CdZn3Se3Te (R3m)
functional: HSE06
cell volume per atom: 26 Å3/atom

monoclinic Zr2Mo2CN (P2/m)
functional: SevenNet-0 (machine-learned potential)
softest optical mode frequency at q = 0 (negative if unstable): 123.9 1/cm

rhombohedral sodium hexabromoplatinate (R-3)
functional: r2SCAN
remark: doubtful: it includes the strain energy of another functional's geometry
formation energy per atom: -1.1 eV per atom
experimental value: Na2PtBr6 (phase not stated): formation enthalpy -1.069 eV/atom (298 K)

triclinic Cd4Hg2S4TeSe (P1), biaxial ε∥ = +4.5%, (001) plane
functional: PBEsol0
calculated minimum vertical band gap: 1.399 eV